1. BaScAuSe₃ (barium scandium gold selenide) [P2₁/m], (010) facet, thickness t = 10.2 Å: HSE06 surface energy 0.43 J/m²
2. AuBiOS [Cmme], Si-on-Bi substitution, sublattice concentration 1/8: r²SCAN+SOC (remark: doubtful: it includes the strain energy of another functional's geometry) substitution energy -1.22 eV
3. CuV₂O₆ (copper vanadium oxide) [P1̄], (110) facet, thickness t = 9.6 Å: HISS electron affinity 5.86 eV
4. Pd-Ag-Zn compound Pd₃AgZn [C2/m], (001) facet, thickness t = 21.1 Å: PBEsol surface energy 1.60 J/m²
5. Cu₃AgZn₂Ge₂Se₈ [C2]: PET-OMat-S (machine-learned potential) transverse speed of sound in a polycrystal 2.097 km/s, elastic Debye temperature 244.7 K
6. Ge₄Bi₃InTe₁₀ [Pm], neutral Ge vacancy (site 3 of 4), 36-site supercell: r²SCAN+rVV10 (remark: doubtful: the average over energy may be far from the value at the Fermi level itself, and can even change the other way) density of states within about 0.4 eV of the Fermi level 0.272 states/eV per atom
7. Fe-Pt-Ni compound FePtNi₂ [I4/mmm], (100) facet, thickness t = 7.3 Å: PBEsol surface energy 2.52 J/m²
8. Ti4Co3Pd [R-3m]: EAM (force field) lowest optical phonon at the zone centre (negative if imaginary) 88.89 cm⁻¹
9. NbMo₃S₈ (niobium molybdenum sulfide) [Cm], 2D form, 1 monolayer: HSE06+D3(BJ) (remark: doubtful: it includes the strain energy of another functional's geometry) formation energy -0.96 eV per atom
10. Ta₂Te₂Se [C2/m], 2D form, layer count 2: r²SCAN+D3(BJ) density of states within about 0.2 eV of the Fermi level 0.354 states/eV per atom
11. Ta₃NbC₂N₂ [Pmm2]: HSE06 computed band gap 0.00 eV
12. Mg₂RhAl₄Ge₂ (magnesium rhodium aluminum germanide) [C2/m], Zn-on-Al substitution, sublattice concentration 1/16: HSE06 (remark: doubtful: it includes the strain energy of another functional's geometry) substitution energy 0.18 eV
13. AlAsSe₃ [C2/m], neutral Ar in an interstitial position, 30-site supercell: r²SCAN+rVV10 computed widest gap near the Fermi level 1.097 eV, computed gap between filled and empty levels 1.097 eV
14. Pt-Ni compound Pt₄Ni₅ [C2/m]: EAM (force field) volume 12.3 Å³ per atom
15. Mg₂Pt₆B (magnesium platinum boride) [Fm3̄m], neutral Mg vacancy, 36-atom cell, chemical potentials of the pure elements: r2SCAN formation energy 3.61 eV
16. TiRuSi (titanium ruthenium silicide) [Pnma], Hf-on-Ti substitution, sublattice concentration 1/8: BLYP (remark: doubtful: it includes the strain energy of another functional's geometry) substitution energy -0.16 eV
17. Mn6Rh5Pd [Cmmm], (010) surface, 12.7 Å film: MACE-MPA-0 (machine-learned potential) surface energy 1.80 J/m²
18. SrInN (strontium indium nitride) [P4/nmm]: r2SCAN volume 20.9 Å³ per atom
19. Rb₂NiBr₅ (rubidium nickel bromide) [I4mm], (100) facet, thickness t = 18.6 Å: PBEsol largest spin moment on one atom 0.656 μB
20. Sr₂MgCu₃As₄ (strontium magnesium copper arsenide) [P4̄m2], neutral Mg vacancy, 40-site supercell: PBEsol density of states within about 0.4 eV of the Fermi level 0.273 states/eV per atom
21. AlInBi₄Se₈ (aluminum indium bismuth selenide) [P2/m]: MACE-MPA-0 (machine-learned potential) formation energy -0.42 eV per atom
22. Na₂AlGaP₂H₂ [Cm]: PET-MAD-S 1.6+D3(BJ) (machine-learned potential) shear modulus (Hill average) 31.55 GPa, Young's modulus (Hill average) 76.21 GPa, highest zone-centre vibration of the computed cell 1652 cm⁻¹, energy of mixing from NaAlPH and NaGaPH in the P63mc structure 1.617 meV/atom, Poisson's ratio (Hill average) 0.208, longitudinal speed of sound in a polycrystal 5.790 km/s
23. K₂LiInAs₂ (potassium lithium indium arsenide) [Cmce], (110) facet, thickness t = 4.9 Å: HSE06 ionization potential 3.54 eV
24. LaN₂ (lanthanum nitride) [Fm3̄m]: MS-PBEl computed band gap 0.00 eV